| crystal | system | method | remark | result |
|---|---|---|---|---|
| amorphous SiO2 with 4.1 OH per nm² | reaction Mo(CO)6 → Mo(CO)5* + CO at a full inhibitor layer of bis(dimethylamino)dimethylsilane (bound by SiMe2(NMe2)2 + H* → SiC4H12N* + C2H7N; 2.1 per nm²), less one molecule per cell,, 1.45 nm² cell, gas at 10 Pa | transition-state theory on rev-vdW-DF2//r2SCAN+rVV10 | not checked against measurements; one patch of a glass that a learned potential made; the reference layer relaxed to a lower form; the slab has a lower form; with estimated vibrations | Arrhenius activation energy of the reaction from the adsorbed state at 250 °C 1.48 eV; decadic logarithm of the rate coefficient in s⁻¹ for reaction out of the adsorbed state at 250 °C -1.4; log10 of the backward rate constant (s⁻¹) at 250 °C 10.9; Arrhenius-form activation energy for release of the gaseous product from the surface at 250 °C 0.08 eV; log10 k in s⁻¹ for the product desorption step at 250 °C 12.8; log10 of the reaction probability at 250 °C -14.1 |
| a-InGaZnO$_{4}$ (cooling rate 3 K/ps) | In atom (bonded to 4 O; to 5 O without the defect; 2.27 Å from the defect) at an O vacancy (charge +2; the missing O was bonded to 2 In, 1 Ga and 1 Zn; nearest metals In at 2.3 Å, Zn at 2.4 Å, In at 2.4 Å, Ga at 2.7 Å and Zn at 3.2 Å) | r²SCAN | such values missed their lab check, which had only other elements; a learned potential made the glass | C_Q (e²qQ/h) of ¹¹⁵In 373 MHz; electric-field-gradient (EFG) asymmetry η 0.34 |